Simulation summary

| Compound | Space group | Case | Method | Result |
|---|---|---|---|---|
| Bi1 S1 Sb1 Te2 | Cm | - | RS-DDH | calculated smallest valence-to-conduction band gap at the same k-point 0.616 eV |
| N1 W2 | P63/mmc | +3% biaxial strain parallel to (10-10) | r2SCAN+SOC | atomic volume 12.5 Å3/atom |